Simulation summary

monoclinic Cs$_2$Ge$_3$Te$_5$ [C2/m], (010)-oriented surface, 8.7 Å film; r²SCAN+rVV10; E$_{vac}$ − E$_{CBM}$ 4.25 eV
AgCuHgSiS4 [I-4], (100) surface, 8.3 Å film; HSE06; E$_{vac}$ − E$_{CBM}$ 5.65 eV
orthorhombic strontium molybdate [Cmcm], (100)-oriented surface, 3.8 Å film; r²SCAN; E$_{vac}$ − E$_{CBM}$ 2.78 eV
ordered Sc$_{0.5}$Al$_{0.5}$N, (001)-oriented slab, about 8 Å thick ({100} on the underlying cubic axes), with In for the outermost Sc; optB86b-vdW; E$_{vac}$ − E$_{CBM}$ 2.69 eV
Sr$_2$SeBr$_2$, tellurium-for-bromine substitution in a sheet, 1 in 14; r²SCAN; E$_{vac}$ − E$_{CBM}$ 5.72 eV
tetragonal ordered GaP$_{0.5}$Sb$_{0.5}$ [I$\bar{4}$2d], (110)-oriented surface, 16.3 Å film; r²SCAN; E$_{vac}$ − E$_{CBM}$ 4.03 eV
NiTa2O6 [P42/mnm], (001) surface, 13.5 Å film; HSE06; E$_{vac}$ − E$_{CBM}$ 4.27 eV
trigonal Pb$_3$SSe$_2$ [P$\bar{3}$m1], (11$\bar{2}$0)-oriented surface, 6.4 Å film; r²SCAN; E$_{vac}$ − E$_{CBM}$ 4.32 eV
monoclinic La$_2$YCu$_3$O$_6$ [C2/m], (110)-oriented surface, 3.6 Å film; r²SCAN; E$_{vac}$ − E$_{CBM}$ 1.99 eV
K2CdSbH [P21/m], (010) surface, 7.2 Å film; HSEsol; E$_{vac}$ − E$_{CBM}$ 1.85 eV
Ni2PtF8, (001) film, about 8 Å thick (on the ordered crystal's own axes), with Cl for the outermost F; HISS; E$_{vac}$ − E$_{CBM}$ 5.04 eV
ZrBrCl, two-dimensional crystal; optB86b-vdW (remark: doubtful); E$_{vac}$ − E$_{CBM}$ 3.24 eV
HgSnSe [P3m1], (11-20) surface, 10.3 Å film; PBEsol; E$_{vac}$ − E$_{CBM}$ 4.06 eV
tetragonal Zn$_4$O$_3$S [I$\bar{4}$2m], (100)-oriented surface, 11.9 Å film; vdW-DF2; E$_{vac}$ − E$_{CBM}$ 4.99 eV
rhombohedral CsLaSTe [R3m], (11$\bar{2}$0)-oriented surface, 4.5 Å film; PBEsol; E$_{vac}$ − E$_{CBM}$ 2.10 eV
monoclinic Cs$_2$ZrCl$_4$Br$_2$ [C2/m], (001)-oriented surface, 12.2 Å film; HSE06; E$_{vac}$ − E$_{CBM}$ 2.75 eV